Computed values

crystal, symmetry, system, functional, remark, result
Co2IrNi3Ga2, P-4m2, -0.75% biaxial strain in the (001) plane, r²SCAN, -, DOS within ~0.2 eV of EF 0.542 states/eV per atom; spin polarisation in the vicinity of the Fermi level -43.34 %; largest on-site spin moment 1.750 Bohr magnetons; E_strained − E_unstrained 0.669 meV/atom; average in-plane stress (tensile positive) -1.429 GPa
Ge3Si3C4, R3m, at 1 GPa, GFN1-xTB (tight binding), doubtful: it relaxed to a cell whose proportions differ from the given one's by over 8%, DOS within ~0.2 eV of EF 0.300 states/eV per atom
Co2Pt3Ni3, Pm, -, r2SCAN+rVV10, -, DOS within ~0.2 eV of EF 0.827 states/eV per atom; spin polarisation in the vicinity of the Fermi level -70.07 %; largest on-site spin moment 2.131 Bohr magnetons
rutile VO2, -, +0.75% uniaxial strain along [110], LDA, -, DOS within ~0.2 eV of EF 0.578 states/eV per atom; spin polarisation in the vicinity of the Fermi level 71.12 %; largest on-site spin moment 0.947 Bohr magnetons
Y2PdCu3Ga4, P-4m2, -, LDA, -, DOS within ~0.2 eV of EF 0.502 states/eV per atom
Zr4Ti2MoBi, Amm2, -, r2SCAN+SOC, -, DOS within ~0.2 eV of EF 0.755 states/eV per atom
Pt5CoAl4, P4/mmm, -, BEEF-vdW, doubtful: it relaxed to a cell whose proportions differ from the given one's by over 8%, DOS within ~0.2 eV of EF 0.686 states/eV per atom; spin polarisation in the vicinity of the Fermi level -43.48 %; largest on-site spin moment 1.900 Bohr magnetons
InGa3BAs5, R3m, at 6 GPa, PBEsol, "doubtful: the average over energy may be far from the value at the Fermi level itself, and can even change the other way", DOS within ~0.2 eV of EF 0.038 states/eV per atom
WPt4Ag3, I4/mmm, -, HSE06, -, DOS within ~0.2 eV of EF 0.336 states/eV per atom
PbRhO3, P6_3/mmc, -, vdW-DF2, -, DOS within ~0.2 eV of EF 0.697 states/eV per atom
Hf4CdC2As, P-6m2, -, vdW-DF3-opt2, -, DOS within ~0.2 eV of EF 0.516 states/eV per atom
AuSn4InSb4, P2, at 6 GPa, WC, -, DOS within ~0.2 eV of EF 0.475 states/eV per atom